Calculated properties

[DFT (LDA)] InSb5Se4Te5 [Cm, no. 8] (remark: doubtful: the gap is so narrow that the bands may be inverted): hole effective mass (harmonic mean over directions) = 0.566 m_e
[DFT-PBEsol] SiP, neutral Si vacancy in a sheet, 64-atom cell, P-rich: defect formation energy = 2.53 eV